[DFT-r2SCAN] amorphous In-Ga-O with In:Ga = 1:2, O atom (bonded to 2 In and 1 Ga; 2.74 Å from the defect) at interstitial H (charge -1; as a hydroxyl; nearest metals In at 2.5 Å, In at 2.5 Å, Ga at 2.5 Å, Ga at 2.6 Å and In at 2.6 Å) (remark: not checked against measurements; a learned potential made the glass; metals trap two of the electrons, and in HSE06 such forms are almost never as stable as charge +1; without the cell's charged background, about 0.2 eV higher per unit of positive charge; with the core hole its sign may differ): O 1s BE shift (initial state only) vs. mean O BE of the defect-free film = -0.28 eV, initial-state ΔBE(O 1s) vs. the same atom without the defect = -0.30 eV
[r²SCAN with semicore states] amorphous In-Ga-O with In:Ga = 1:1, In atom (bonded to 5 O at 2.08 to 2.26 Å) (the lower in coupling of 2 such), defect-free, quenched sample 8 (remark: such values missed their lab check, which had only other elements; a learned potential made the glass): ¹¹⁵In quadrupolar coupling constant C_Q = 226 MHz
[r²SCAN+rVV10//rev-vdW-DF2] MoI4* + H* → MoI3* + HI* on Mo(110) predosed to 10.7 H per nm², 1.12 nm² cell (remark: the same calculation in rev-vdW-DF2 missed its lab check on clean surfaces' barriers; it may split as it lands; the barrier may be too high, as the path starts above the reactants' lowest state; close to its periodic image, so may depend on the cell's size; only an estimate, as no saddle converged): ΔE‡ from the separately adsorbed reactants = 2.63 eV
[DFT-r2SCAN] AuAl2 (space group Fm-3m), lithium at the gold position (remark: not checked against measurements): solution energy of Li relative to bulk Li and bulk Au = 2.53 eV
[r²SCAN on HSE06 geometries] rutile SnO2 (space group P42/mnm), Al on Sn's site next to Zn on Sn's site, charge -2, spin 1/2, about Cs symmetry, nucleus: Sn with 6 O at 1.99 to 2.15 Å, 2.15 Å from the atom with the most spin (remark: the isotropic part lacks core polarization): Fermi contact term of the ¹¹⁹Sn hyperfine interaction = 167 MHz, anisotropic ¹¹⁹Sn hyperfine coupling constant b (A∥ = a + 2b) = 7.95 MHz
[PBE0-D3(BJ)/SMD//B3LYP-D4 with 12 explicit outer waters] aqueous half-reaction [TiOCl4(H2O)]²⁻ + H⁺ + e⁻ ⇌ [TiCl4(OH)(H2O)]²⁻ (remark: the method's mean absolute error on like measurements is 0.19 V): E° vs SHE = 0.13 V
[rev-vdW-DF2] SiH2Cl2 adsorbed on Si-terminated Mo3Si(110) precovered with 3.7 N(CH3)2 per nm², 1.35 nm² cell (remark: this method missed its lab check on clean surfaces; the layer rearranges into a higher form than its reference, and a lower one may exist; the search may have missed a lower arrangement of the layer): binding energy to the surface (negative if bound) = -1.21 eV
[HSE06 ΔSCF on r²SCAN geometries] amorphous In-Ga-Zn oxide (In:Ga:Zn = 1:4:1), O atom (neighbours Ga at 1.83 Å (which has 5 O), Ga at 1.93 Å (6 O), Zn at 2.10 Å (4 O), Ga at 2.12 Å (5 O); 3.88 Å from the defect) at an O vacancy (charge +2; the missing O was bonded to 1 In, 1 Ga and 1 Zn; nearest metals Zn at 2.2 Å, In at 2.4 Å, Ga at 2.7 Å, Ga at 3.2 Å and Ga at 3.8 Å) (remark: not checked against measurements; a learned potential made the glass; without the cell's charged background, about 0.2 eV higher per unit of positive charge): ΔEB(O 1s) with respect to the pristine-film O average = 0.70 eV
[DFT-PBEsol] Co replacing Si at a (101) twin boundary in NiSi (MnP-type), 0.99 solute atoms per nm² (remark: not checked against measurements; a lower structure may exist): ΔE_seg, most stable site, referenced to the like site in bulk NiSi (negative for binding) = -0.27 eV
[RPBE//r²SCAN+rVV10] uncovered Pd(100) surface, removal of one surface atom as Pd(g), 1.21 nm² cell (remark: not checked against measurements; an upper bound; its electronic state is in doubt; r2SCAN+rVV10's magnetism here may be an artefact): energy of removal at the most favourable site found, using surface ligands where any are needed = 3.61 eV
[transition-state theory with Eckart tunneling on ωB97M-V//ωB97X-D3(BJ)] gas-phase oxidative addition Pt(CH3)2(cod) + N2H4 → Pt(CH3)2(NH2)2(cod), cod: 1,5-cyclooctadiene (remark: this method missed its lab check on rates; spin-contaminated; may be far slower at low pressure): log10(k∞/cm³ molecule⁻¹ s⁻¹) at 100 °C = -52.4, log10(k∞/cm³ molecule⁻¹ s⁻¹) at 200 °C = -44.3, log10(k∞/cm³ molecule⁻¹ s⁻¹) at 300 °C = -39.0, log10(k∞/cm³ molecule⁻¹ s⁻¹) at 400 °C = -35.2
[PBEsol (partly with r²SCAN force constants) + T-matrix and Boltzmann transport] monoclinic Ga2O3, iridium at the gallium position, octahedral Ga site, neutral, 1e20 defects/cm³ (remark: the same calculation in r2SCAN missed its lab check): ⟨τph-def⁻¹⟩ at 1.5 THz = 2.2 ns⁻¹, ⟨τph-def⁻¹⟩ at 2 THz = 7.5 ns⁻¹, ⟨τph-def⁻¹⟩ at 3 THz = 20 ns⁻¹, ⟨τph-def⁻¹⟩ at 4 THz = 28 ns⁻¹, ⟨τph-def⁻¹⟩ at 6 THz = 33 ns⁻¹
[DFT-HSE06] low quartz (SiO2), cadmium at the silicon position, charge -1, spin 1/2, about C1 symmetry, nucleus: O with 1 Si at 1.57 Å and 1 Cd at 2.05 Å, 2.97 Å from the atom with the most spin: ¹⁷O HFC principal value Aii (lowest in magnitude) = -1.72 MHz, ¹⁷O HFC principal value Aii (second largest in magnitude) = -1.86 MHz, ¹⁷O principal hyperfine coupling constant (largest in magnitude) = -17.6 MHz, core-polarization contribution to the ¹⁷O isotropic hyperfine coupling constant = 4.15 MHz
[ωB97M-V//ωB97X-D3(BJ)] gas-phase abstraction MoH2(EtCp)2 + OH → MoH2(cyclo[C(CHCH3)CHCHCHCH])(EtCp) + H2O (remark: this method missed its lab check on activation energies): 298 K activation enthalpy for the doublet channel measured from the separated-reactant asymptote = -39.1 kJ mol⁻¹
[RPBE on rescaled r²SCAN geometries] an extra F atom in amorphous Ta50C25N25, mean over cells, without zero-point energy (remark: not checked against measurements; an unconverged hop may be higher; for H in metallic glasses such barriers are mostly above the measured ones; a learned potential made the glass): activation energy for permeation per atom relative to F2 gas = -0.48 eV
[r²SCAN on r²SCAN+rVV10 geometries] hydroxylated wurtzite ZnO(0001) (5.6 bridging OH/nm²), surface O atom (bonded to H and 2 Zn; 0.2 Å above the adsorbate-free surface's top heavy atom) beside the adsorbed product of the step O-GaMe2* + H2O → O-GaMe(OH)* + CH4 (earlier: GaMe3 binds at O-H and loses Me as CH4), coverage 0.92 per nm² (remark: the slab has an unscreened polarization field; the product may have lower forms): ground-state QTAIM charge of O = -1.28 e, Q_Bader of O (final state, incl. core-hole charge) = -0.80 e